{"formula": "NaSr2LaTe4", "sg": "P2/m", "xc": "HSE06", "mean Te-site bond distance (CN = 6) [angstrom]": 3.299}